First-principles data

WC predicts that the (100) surface of Mg3ZnO4 (space group I4/mmm) (10.7 Å film) (remark: doubtful: it includes the strain energy of another functional's geometry) has a surface energy of 1.0 J/m².